- 4H-stannic sulfide (space group P63mc, #186), substitutional lithium on the tin site (Li(Sn)), 1 in 8: HSE06 hybrid DFT (remark: doubtful: it includes the strain energy of another functional's geometry) substitutional energy 3.31 eV
- In6NP4As (space group R3), Si substituting for P (site 2 of 2), 1 in 8: PET-MAD-S 1.6 (machine-learned potential) substitutional energy 1.70 eV
- CaSr2BaSe4 (space group P2/m, #10), substitutional tellurium on the selenium site (Te(Se)) (next to 2 Ba, 1 Ca and 3 Sr), 1 in 16: N12 (remark: doubtful: it includes the strain energy of another functional's geometry) substitutional energy 0.87 eV
- Au6BaSi8 (space group R-3, #148), substitutional germanium on the silicon site (Ge(Si)) (6-fold site), 1 in 16: r2SCAN meta-GGA substitutional energy 0.18 eV
- Cs3RbS2 (space group P-4m2), Se substituting for S, 1 in 16: MACE-MPA-0 (machine-learned potential) substitutional energy -0.21 eV
- AlGa3N2P2 (space group Amm2, #38), substitutional lead on the aluminum site (Pb(Al)), 1 in 4: DFT-LDA (remark: doubtful: it includes the strain energy of another functional's geometry) substitutional energy 3.27 eV
- CuBS2 (space group I-42d, #122), substitutional sodium on the copper site (Na(Cu)), 1 in 10: GGA-PBEsol substitutional energy -0.24 eV
- trilead tetraoxide (space group Pbam, #55), substitutional iridium on the lead site (Ir(Pb)) (site 1 of 2), 1 in 12: MACE-MPA-0 (machine-learned potential) substitutional energy 0.52 eV
- AlInTe3 (space group R3m, #160), substitutional gallium on the aluminum site (Ga(Al)), 1 in 7: r2SCAN+rVV10 substitutional energy -0.01 eV
- TlLaI, substitutional strontium on the lanthanum site (Sr(La)) in a sheet, 1 in 8: r2SCAN+D3(BJ) (remark: doubtful: it includes the strain energy of another functional's geometry) substitutional energy 0.15 eV
- V2CrS4 (space group P-1, #2), substitutional iodine on the sulfur site (I(S)) (5-fold site), 1 in 16: r2SCAN meta-GGA (remark: doubtful: it includes the strain energy of another functional's geometry) substitutional energy 1.83 eV
- Bi2Ti4O11 (space group P-1), Se substituting for O (site 5 of 6), 1 in 22: r2SCAN+D3(BJ) substitutional energy 5.27 eV